First-principles data

Crystal	System	Functional	Remark	Result
Rh transport along the (10-11)/[1-210] symmetric tilt grain boundary in hexagonal close-packed Ru	-	RPBE	the same calculation in r2SCAN missed its lab check	activation energy for diffusion along [1-210] (including any defect formation energy) 3.53 eV; activation energy for diffusion along [10-1-2] (including any defect formation energy) 4.06 eV; minimum activation energy over directions, referenced to bulk diffusion -1.27 eV; Qgb − Qv + E_seg (minimum over directions, E_seg < 0 for segregation) -1.30 eV
diffusion of Cl along the Cu(111)–Ru(0001) coincidence boundary	CSL-type match of 13:12 surface cells, in-plane rotation 16.1°, Ru strain -2.7% and -2.7%	PBEsol	the same calculation in r2SCAN missed its lab check; an idealized interface	activation energy for diffusion along [-101] (including any defect formation energy) 1.61 eV; activation energy for diffusion along [1-21] (including any defect formation energy) 1.61 eV; minimum activation energy over directions, referenced to bulk diffusion 0.02 eV; Qgb − Qv + E_seg (minimum over directions, E_seg < 0 for segregation) -0.44 eV
Al diffusion along the Σ5 (001) twist grain boundary in fcc Cu	-	r2SCAN	this method missed its lab check	activation energy for diffusion along [310] (including any defect formation energy) 0.92 eV
H diffusion along the Mo(110)/β-Si3N4(0001) coincidence interface	15:2 supercell match, relative rotation 19.5°, with the strain (3.6% and 1.5%) applied to Si3N4	RPBE	the same calculation in r2SCAN missed its lab check; an idealized interface	activation energy for diffusion along [-111] (including any defect formation energy) 1.09 eV; activation energy for diffusion along [1-12] (including any defect formation energy) 0.84 eV; minimum activation energy over directions, referenced to bulk diffusion 0.68 eV; Qgb − Qv + E_seg (minimum over directions, E_seg < 0 for segregation) -0.35 eV